Calculated properties

cubic Be₄OsGe (F4̄3m) / DFT (r2SCAN) / Poisson's ratio (Hill average): 0.316 / longitudinal speed of sound in a polycrystal: 5.844 km/s / transverse speed of sound in a polycrystal: 3.030 km/s / elastic Debye temperature: 475.5 K
cubic ordered Hf₀.₅Ti₀.₅Cl₃ (Fm3̄m) / DFT (r2SCAN) (remark: doubtful) / Poisson's ratio (Hill average): 0.260 / transverse speed of sound in a polycrystal: 2.833 km/s / elastic Debye temperature: 301.8 K
cubic Ti₇AlN₂ (Fm3̄m) / DFT (r2SCAN) / Poisson's ratio (Hill average): 0.305 / longitudinal speed of sound in a polycrystal: 7.743 km/s / transverse speed of sound in a polycrystal: 4.098 km/s / elastic Debye temperature: 563.6 K
A15 V3Au (Pm-3n) / WC / Poisson's ratio (Hill average): 0.348 / longitudinal speed of sound in a polycrystal: 5.448 km/s / transverse speed of sound in a polycrystal: 2.632 km/s / elastic Debye temperature: 365.1 K
cubic ScHfIn₄ (F4̄3m) / DFT (PBEsol) / Poisson's ratio (Hill average): 0.282 / longitudinal speed of sound in a polycrystal: 4.020 km/s / transverse speed of sound in a polycrystal: 2.214 km/s / elastic Debye temperature: 262.2 K
Sc3Ni2Cd (P4/mmm) / DFT (PBEsol) / Poisson's ratio (Hill average): 0.335 / longitudinal speed of sound in a polycrystal: 4.969 km/s / transverse speed of sound in a polycrystal: 2.473 km/s / elastic Debye temperature: 320.2 K
cubic RePd₁₂ (Im3̄) / DFT (r2SCAN) / Poisson's ratio (Hill average): 0.360 / longitudinal speed of sound in a polycrystal: 4.540 km/s / transverse speed of sound in a polycrystal: 2.124 km/s / elastic Debye temperature: 285.9 K
NiP2 (Pa-3), on the lattice of PtP2 / DFT (PBEsol) / Poisson's ratio (Hill average): 0.106 / longitudinal speed of sound in a polycrystal: 6.183 km/s / transverse speed of sound in a polycrystal: 4.106 km/s / elastic Debye temperature: 537.6 K
cubic Zr₃GaC (Pm3̄m) / DFT (PBEsol) / Poisson's ratio (Hill average): 0.263 / longitudinal speed of sound in a polycrystal: 6.203 km/s / transverse speed of sound in a polycrystal: 3.518 km/s / elastic Debye temperature: 446.2 K
cubic Ca₂MgSO₆ (Fm3̄m) / DFT (PBEsol) / Poisson's ratio (Hill average): 0.236 / longitudinal speed of sound in a polycrystal: 8.714 km/s / transverse speed of sound in a polycrystal: 5.120 km/s / elastic Debye temperature: 788.6 K
cubic Ta₇Ir (Im3̄m) / optB86b-vdW / Poisson's ratio (Hill average): 0.387 / longitudinal speed of sound in a polycrystal: 4.112 km/s / transverse speed of sound in a polycrystal: 1.763 km/s / elastic Debye temperature: 229.4 K
cubic ordered Mg₀.₂₅Hg₀.₇₅S (P4̄3m) / BLYP / Poisson's ratio (Hill average): 0.330 / longitudinal speed of sound in a polycrystal: 3.396 km/s / transverse speed of sound in a polycrystal: 1.709 km/s / elastic Debye temperature: 189.1 K